crystal & theory & remark & result \\
\hline
melt-quenched amorphous silicon calcium boron oxynitride (Ca/(Si+Ca+B) = 0.18, B/(Si+Ca+B) = 0.1, N/(N+O) = 0.67) & r2SCAN with HSE06's shift & a learned potential made the glass & calculated Tauc gap 4.664 eV; refractive index at 633 nm 1.891 \\
melt-quenched amorphous zirconium aluminum oxynitride (Al/(Zr+Al) = 0.1, N/(N+O) = 0.35) & r2SCAN with HSE06's shift & a learned potential made the glass & calculated Tauc gap 3.239 eV; refractive index at 633 nm 2.453 \\
melt-quenched amorphous Si0.73Mg0.21Al0.06O1.76 & r2SCAN with HSE06's shift & a learned potential made the glass & calculated Tauc gap 6.502 eV; refractive index at 633 nm 1.533 \\
melt-quenched amorphous As0.28Sb0.27Te0.45 & r2SCAN with HSE06's shift & a learned potential made the glass; this method failed a lab check: Tauc gap, between like materials & calculated Tauc gap 0.561 eV \\
amorphous Si52Sr38B10 oxide & r2SCAN with HSE06's shift & a learned potential made the glass & calculated Tauc gap 6.254 eV; refractive index at 633 nm 1.607 \\
amorphous Ge9Te80Se11 & r2SCAN with HSE06's shift & a learned potential made the glass; this method failed a lab check: Tauc gap, between like materials & calculated Tauc gap 0.598 eV \\
melt-quenched amorphous Zr0.76La0.16Hf0.08O1.92 & r2SCAN with HSE06's shift & a learned potential made the glass & calculated Tauc gap 5.145 eV; refractive index at 633 nm 2.163 \\
amorphous Ge34Te57S9 & r2SCAN with HSE06's shift & a learned potential made the glass; this method failed a lab check: Tauc gap, between like materials & calculated Tauc gap 0.565 eV \\